Simulation summary

Q: What does optB88-vdW//rev-vdW-DF2 give for CH3CH(CH3)OH(ads) → CH3CH(CH2)OH(ads) + H(ads) on Ru(0001) at a CH2CHCH2 precoverage of 2.9 nm⁻² (lateral cell area: 1.02 nm²) (remark: the same calculation in rev-vdW-DF2 missed its lab check on clean surfaces' barriers)?
A: The barrier height from the adsorbed reactant to the transition state is 0.95 eV.

Task: estimate the RPBE//rev-vdW-DF2 result for the transfer of one oxygen atom from HCOOH* to the surface, leaving CHOH*, on Ir(111) initially covered with 1.9 EtCp groups/nm² (lateral cell area: 1.61 nm²).
Answer: barrier height from the adsorbed reactant to the transition state 1.64 eV and reverse activation barrier from the separately adsorbed products 0.96 eV

Task: estimate the r²SCAN+rVV10//rev-vdW-DF2 result for N2O(ads) → N2(ads) + O(ads) on Mo(110) at a CO precoverage of 10.7 nm⁻² (lateral cell area: 1.12 nm²) (remark: the same calculation in rev-vdW-DF2 missed its lab check on clean surfaces' barriers; an adsorbed state may be short-lived; the layer rearranges into a higher form than its reference, and a lower one may exist).
Answer: barrier height from the adsorbed reactant to the transition state 0.20 eV

Task: estimate the optB88-vdW//rev-vdW-DF2 result for the decomposition of surface-bound CH3CH2I to surface-bound C2H5 and I on Rh(111) with 9.9 coadsorbed F atoms per nm² (lateral cell area: 1.01 nm²) (remark: the same calculation in rev-vdW-DF2 missed its lab check on clean surfaces' barriers).
Answer: barrier height from the adsorbed reactant to the transition state 0.41 eV, reverse activation barrier from the separately adsorbed products 0.86 eV and transition-state energy relative to that on the clean surface, both referenced to the gas phase -0.40 eV

Q: What does r²SCAN+rVV10//rev-vdW-DF2 give for the reaction OH* → H* + O* on Si/Ti-terminated Ti5Si3(0001) (remark: the same calculation in rev-vdW-DF2 missed its lab check; run without spin, with rev-vdW-DF2's change with spin added; the program warned about an electronic state)?
A: The barrier height from the adsorbed reactant to the transition state is 0.55 eV.

Task: estimate the optB88-vdW//rev-vdW-DF2 result for Si3H8* → SiH3SiHSiH3* + H* on Co/Si-terminated CoSi(100) with 1.9 (EtCp) per nm² already adsorbed (lateral cell area: 1.56 nm²) (remark: the same calculation in rev-vdW-DF2 missed its lab check on clean surfaces' barriers; it may split as it lands; the barrier may be too high, as the path starts above the reactants' lowest state).
Answer: barrier height from the adsorbed reactant to the transition state 0.56 eV

Q: What does r²SCAN+rVV10//rev-vdW-DF2 give for the reaction AlH(N(CH3)2)* → Al(N(CH3)2)* + H* on Al-terminated Ni2Al3(10-11) (remark: the same calculation in rev-vdW-DF2 missed its lab check; an earlier saddle may be higher)?
A: The barrier height from the adsorbed reactant to the transition state is 0.65 eV.

Q: What does optB88-vdW//rev-vdW-DF2 give for HF* dissociation to F* and H* on the Pt(111) surface (remark: the same calculation in rev-vdW-DF2 missed its lab check)?
A: The barrier height from the adsorbed reactant to the transition state is 0.77 eV and the transition-state energy referenced to the vapour-phase reactant is 0.58 eV.